Calculated properties

## RbMn3CrO8 [#164]
r²SCAN+rVV10 results
crystallographic density Dx: 3.75 g/cm3
cohesive energy Ec: 5.07 eV atom⁻¹

## sodium fluoride [#65]
r²SCAN results
crystallographic density Dx: 2.57 g/cm3
formation energy with respect to competing phases: 64 meV per atom
cohesive energy Ec: 3.86 eV atom⁻¹
experimental value: NaF (Fm-3m): cohesive energy = 181.9 kcal/mol; NaF (villiaumite, cubic, Fm-3m): density = 2.79 g/cm³

## YGa3 [P63/mmc]
r²SCAN results
crystallographic density Dx: 6.45 g/cm3
formation energy with respect to competing phases: 6 meV per atom
cohesive energy Ec: 3.74 eV atom⁻¹
density of states at the Fermi level: 0.25 per eV per atom

## PdTa2Se6 [C2/m]
optB86b-vdW results
crystallographic density Dx: 7.84 g/cm3
formation energy with respect to competing phases: -18 meV per atom
density of states at the Fermi level: 0.18 per eV per atom

## YCuAs2 [#129]
GGA-PBE results
crystallographic density Dx: 6.63 g/cm3
formation energy with respect to competing phases: -43 meV per atom
cohesive energy Ec: 4.24 eV atom⁻¹
density of states at the Fermi level: 0.25 per eV per atom

## CaGe3Se4 [#6]
r²SCAN results
crystallographic density Dx: 4.81 g/cm3
formation energy with respect to competing phases: 72 meV per atom
cohesive energy Ec: 3.67 eV atom⁻¹

## LiPtGe [P4/nmm]
r²SCAN results
crystallographic density Dx: 8.73 g/cm3
density of states at the Fermi level: 0.423 per eV per atom

## CeRe4B4 [#137]
r²SCAN results
crystallographic density Dx: 14.00 g/cm3
cohesive energy Ec: 6.80 eV atom⁻¹
density of states at the Fermi level: 0.715 per eV per atom

## CsRhP [#129], no spin
r²SCAN+rVV10 results
crystallographic density Dx: 4.71 g/cm3
cohesive energy Ec: 4.11 eV atom⁻¹
density of states at the Fermi level: 0.544 per eV per atom

## Mg2FeSnO6 [#146]
r²SCAN+U results
crystallographic density Dx: 4.98 g/cm3
formation energy with respect to competing phases: 71 meV per atom

## La2Fe13Si4 [#160]
GGA-PBE results
crystallographic density Dx: 7.20 g/cm3
formation energy with respect to competing phases: 72 meV per atom
cohesive energy Ec: 5.01 eV atom⁻¹
density of states at the Fermi level: 0.77 per eV per atom

## Zr4Ag3 [#139]
r²SCAN results
crystallographic density Dx: 7.92 g/cm3
formation energy with respect to competing phases: 16 meV per atom
cohesive energy Ec: 4.58 eV atom⁻¹
density of states at the Fermi level: 0.49 per eV per atom